First-principles data

Calculations on FeOCl-type TiNI with r2SCAN+D3 yield a magnetic moment of 0.00 μ_B/atom.
With r²SCAN, we obtain for tetragonal Rb3AuBr2 [I4/mmm] a ΔHf of -1.41 eV/atom.
With r2SCAN+D3, we obtain for tetragonal AsCl5 [I41/amd] a magnetic moment of 0.00 μ_B/atom.
Calculations on trigonal Rb2LuYO4 [P-3m1] with r²SCAN yield a magnetic moment of 0.00 μ_B/atom.
With r2SCAN+rVV10, we obtain for tetragonal ZnMn4S5 [I-4] a largest atomic magnetic moment of 4.10 μB, a magnetization of 0.00 T and an energy advantage of parallel spin alignment over the best alternative arrangement of -170 meV per magnetic atom.
Calculations on rhombohedral Pr2Co9B6 [R-3m] with GGA-PBE (remark: 4f levels left out) yield a calculated energy band gap of 0.00 eV.
With r2SCAN+U, we obtain for tetragonal KLaFeO4 [P4/nmm] a largest atomic magnetic moment of 3.08 μB, a magnetization of 0.00 T and an energy advantage of parallel spin alignment over the best alternative arrangement of -7 meV per magnetic atom.
Calculations on orthorhombic Cs2GdGaSe4 [Fddd] with r2SCAN+rVV10 yield a theoretical density of 3.10 g/cm^3, a decomposition energy ΔEd (compound minus competing phases) of 256 meV atom⁻¹ and an energy of cohesion of 3.79 eV/atom.
With GGA-PBE, we obtain for LaPt2Si [Cmcm] a ΔHf of -1.14 eV/atom.
With r²SCAN, we obtain for monoclinic CuSi4P3 [Pc] a ΔHf of -0.20 eV/atom.
With HSE06, we obtain for trigonal Li3LuO3 [P-31m] a magnetic moment of 0.00 μ_B/atom.
Calculations on Rb2AuBi [Cmcm] with HSE06 yield a ΔHf of -0.46 eV/atom.
Calculations on orthorhombic FeOF [Cmmm] with r2SCAN+U yield a ΔHf of -2.05 eV/atom.
With r2SCAN+D4, we obtain for C3H2N2Cl12 [C2] a magnetic moment of 0.00 μ_B/atom.
Calculations on CeOs3B2 [P6/mmm] with GGA-PBE yield a magnetic moment of 0.00 μ_B/atom.
Calculations on cubic K2Be2O3 [I213] with r²SCAN yield a theoretical density of 2.25 g/cm^3, a decomposition energy ΔEd (compound minus competing phases) of 84 meV atom⁻¹ and an energy of cohesion of 4.78 eV/atom.